crystal & space group & case & method & remark & result \\
\hline
self-trapped holes (a peroxide at charge +2) in amorphous In-Ga-Zn oxide (In:Ga:Zn = 3:1:2) & - & on atoms within a few Å of an O site at the top of the valence band, originally bonded to Zn at 1.96 Å, In at 2.05 Å, In at 2.07 Å, Fermi level at the conduction band minimum, against the perfect film & DD-PBE0 & a learned potential made the glass; not checked against measurements, and a related check on crystals missed; a single hole may be bound too weakly; one site in one model & formation energy (charge +1) 1.97 eV \\
gallium mononitride & - & pair made of a substitutional tin impurity at the gallium site and a gallium monovacancy (Sn_Ga–V_Ga), net spin moment: 2 μB for charge 0, 1 μB for charge -1 & r2SCAN & from an extrapolated curve; such barriers missed their lab check, and real ones can be far lower & classical capture barrier from the configuration-coordinate curves (hole capture at charge -1) 0.28 eV \\
the bcc Mo(110) / about 4 Å of melt-quenched MoO2 / bcc Mo(110) junction & - & the lowest in energy of 3 small samples, listed from the bottom up, close-packed rows parallel & r2SCAN + Landauer transport & this method missed its lab check on sharp joins of pure metals; a learned potential made the glass; the film has reacted with the leads & specific resistance 3.69 fΩ m²; mean electron reflection probability 81.0 %; Landauer conductance per area 0.2195 ×10¹⁵ S/m² \\
amorphous InGaZnO4 (cooled at 270 K/ps) & - & Ga atom (bonded to 5 O; 3.64 Å from the defect) at an O vacancy (charge +2; the missing O was bonded to 2 In and 2 Zn; nearest metals Zn at 1.6 Å, Zn at 1.9 Å, In at 2.5 Å, In at 2.6 Å and Ga at 3.0 Å) & HSE06 on r2SCAN geometries & such values missed their lab check; a learned potential made the glass; includes a lasting rearrangement of the glass & quadrupole coupling C_Q of ⁷¹Ga -15.5 MHz \\
A15 Mo3Pt & Pm-3n, cubic & r2SCAN-relaxed structure & r2SCAN + SOC + Boltzmann transport with a constant mean free path & the same calculation in r2SCAN missed its lab check; the lattice has imaginary phonons at 295 K in one or more functionals & ordinary weak-field Hall coefficient at 295 K (negative if electron-like) -0.308 ×10⁻¹⁰ m³/C \\
low-density a-SiO2 & - & one HF molecule, at the transition state in the bottleneck of one simulation cell, within a ring of 9 Si and 9 O, centered 2.56 Å from the nearest atom of the unperturbed glass, shortest contact H···O 2.08 Å & r2SCAN+rVV10 & the glass is a bond-switching model; a lower path may be missing & Bader charge of the molecule -0.03 e; bond length in the molecule 0.937 Å; largest displacement of an atom of the glass 0.14 Å; strain energy of the glass 0.10 eV \\
β-trisilicon tetranitride & - & native silicon interstitial (Si_i), charge +1, S6 symmetry, atom: the defect's Si, with 6 N and 6 Si as neighbours & r2SCAN & - & single-atom (Einstein) wavenumber (stiffest axis, with all other atoms held) 209 cm-1; single-atom (Einstein) wavenumber (middle axis, with all other atoms held) 208 cm-1; single-atom (Einstein) wavenumber (softest axis, with all other atoms held) 110 cm-1 \\
SiF on CsCl-structured RuSi(110), mixed Ru/Si termination & - & - & optB88-vdW//rev-vdW-DF2 & the same calculation in rev-vdW-DF2 missed its lab check & formation energy (against HF(g), SiH4(g) and H2(g)) -1.73 eV \\
gas-phase reaction CH3NCH2 → CH2N + CH3 & - & - & optB88-vdW//PBE0-D3(BJ) & - & reaction enthalpy at 298 K 296.9 kJ/mol \\
TiN(111), with a full layer of O in the places of the next N, and H on one O in three & - & C atom (bonded to 3 H and C; one of 3 alike) of intact adsorbed GaEt3, coverage 1.08 per nm² & r2SCAN on r2SCAN+rVV10 geometries & an idealized termination; the hole is probably overscreened in this small cell & Bader charge of C (with the core hole, counting its charge) -1.08 e; adsorbate's gain of Bader electrons with the core hole (which overstates the charge transfer) 0.21 \\
H-passivated Si(111) with a single H on every outermost Si atom & - & reaction Si-H* + BCl3 → Si-BCl2* + HCl (ligand exchange on a hydrogen-ended surface), lateral cell size 1.15 nm² & HSE06-D3(BJ)//r2SCAN+rVV10 & its k-points omit Γ, so the gap may be too wide & computed gap of the thin slab with its surface states (before the step) 1.85 eV; highest occupied level of the slab (before the step, relative to vacuum) -5.27 eV; lowest unoccupied level of the slab (before the step, relative to vacuum) -3.42 eV; computed gap of the thin slab with its surface states (at the transition state) 1.86 eV; computed gap of the thin slab with its surface states (after the step, with any gaseous product gone) 1.86 eV; highest occupied level of the slab (after the step, with any gaseous product gone, relative to vacuum) -5.42 eV \\
bare anatase TiO2(101) & - & etch step SOCl2(g) → Cl (on 1 Ti) + SOCl (on 1 O and 1 Ti) (SOCl2 breaking its S-Cl bond), 1.16 nm² cell & r2SCAN+rVV10 & not checked against measurements & activation barrier (from the adsorbed state) 0.43 eV; transition-state energy (relative to the separated reactants) -0.40 eV; reverse barrier 0.94 eV; overall barrier (largest rise from any state to a later one) 0.43 eV \\
gas-phase dissociation WCpH → WH + Cp & - & - & PBE0-D3(BJ)//ωB97X-D3(BJ) & not checked against measurements & bond dissociation energy at 0 K 3.99 eV \\
SiHOC(CH3)(CHC(CH3)(O))(ads) → SiOC(CH3)(CHC(CH3)(O))(ads) + H(ads) on Mo(110) & - & - & r2SCAN+rVV10//rev-vdW-DF2 & not checked against measurements & reaction energy (each species adsorbed separately) -0.17 eV \\
polar Pca2₁ phase of Hf0.5Zr0.5O2 with 6.25 cat.% Ce & - & (001) layer under equibiaxial strain of +2%, one Hf15Zr15Ce2O64 special quasi-random cell, domain-wall-free switching with interchange of spacer and polar sublayers & r2SCAN+rVV10 & - & volume per cation site (at the transition state) 35.17 Å³; computed band gap (at the transition state) 2.34 eV \\
monoclinic ZrO2 & P21/c & Ti migration by the interstitial mechanism, path: the lowest for long-range travel along one line, charge +4 & PBEsol & a rival form or path lies close; not checked against measurements & lowest principal value of the saddle's elastic dipole less the ground state's orientation average (positive if it expands the crystal) -7.4 eV; middle principal value of the saddle's elastic dipole less the ground state's orientation average (positive if it expands the crystal) 11.1 eV; highest principal value of the saddle's elastic dipole less the ground state's orientation average (positive if it expands the crystal) 22.0 eV \\
gas-phase reaction Zr(NHtBu)(NMe2)3 → Zr(NH2)(NMe2)3 + Me2C=CH2 & - & - & CCSD(T)//PBE0-D3(BJ) & not checked against measurements & activation enthalpy at 298 K (one step) 280.5 kJ/mol \\
hydrogen interstitial (H_i) in a-In-Ga-Zn-O with In:Ga:Zn = 3:2:1 & - & averaged over sites, Fermi level at E_C, chemical potential from ½H2 & HSE06 (relaxed in HSE06) & a learned potential made the glass; not checked against measurements; some of its traps are shallow in r2SCAN, and may ionise in a larger cell & formation energy (charge -1) 0.70 eV \\
amorphous Ga2O3 & - & Ga atom (bonded to 4 O; 2.57 Å from the defect) at interstitial H (charge -1; as H on metal; nearest metals Ga at 1.7 Å, Ga at 1.8 Å, Ga at 2.6 Å, Ga at 3.2 Å and Ga at 3.4 Å) & HSE06 on r2SCAN geometries & such values missed their lab check; a learned potential made the glass; usually not the lowest form at this charge & quadrupole coupling C_Q of ⁷¹Ga -17.0 MHz \\
bare Cu(100) & - & HfCl4 adsorbed on a full inhibitor layer of (dimethylamino)trimethylsilane (bound by SiMe3(NMe2) → SiC5H14N* + ½ H2; 2.0 per nm²), 1.01 nm² cell, gas at 10 Pa & transition-state theory on optB88-vdW//r2SCAN+rVV10 & not checked against measurements; it binds more strongly between the inhibitors; rates may be too high at low temperature; with estimated vibrations & log10 of the equilibrium fractional coverage by the intact molecule, ignoring reactions (250 °C) -3.2 \\
reaction Ru(acac)2(CO)2* → Ru(acac)(CO)2* + acac* on Ru(0001) precovered with 5.7 NH per nm² & - & 1.59 nm² cell, acac: acetylacetonate & harmonic transition-state theory on RPBE//rev-vdW-DF2 & any barrier to entering the layer is left out; DFT didn't follow the whole path; may be too fast, as any rise to the separated fragments isn't counted & log10 of the reaction probability per collision from the gas (300 °C, if the layer doesn't block it) -23.3 \\
zinc-blende AlP & F-43m & interstitial H & HSE06 & - & transition level above valence band (+1/-1) 1.37 eV; transition level below conduction band (+1/-1) 0.92 eV \\
am-HfO2 with a surface OH concentration of 6.7 per nm² & - & O atom (bonded to H and C; donating an H bond to O) of intact adsorbed tBuCOOH, at a coverage of 0.84/nm² & HSE06 ΔSCF on r2SCAN+rVV10 geometries & its lab check passed, but had no case like this; one small patch, and a learned potential made the glass; at best metastable, as a reacted form is lower & core-level O 1s binding energy (from the vacuum level of the adsorbate-free surface, calibrated to one measured line) 538.12 eV; core-level O 1s binding-energy shift (relative to the substrate's own line) 3.77 eV \\
hydrogenated amorphous carbon (a-C:H, 36 at.% H, C96H54 cell) & - & reaction C=C + H2O → C(OH)-CH of one molecule with one C=C bond, at one 1.34 Å bond picked for a low transition state, with the attacked C bonded to 3 C, and the double bond's other C to 1 H and 2 C at angles of 116° and 128° to the bond & r2SCAN+rVV10 & this method missed its lab check on reaction energies; the glass is a bond-switching model & free energy of reaction (each gas at 1 bar, 25 °C) 0.03 eV; free energy of reaction (each gas at 1 bar, 400 °C) 0.68 eV; free energy of reaction (each gas at 1 bar, 900 °C) 1.53 eV \\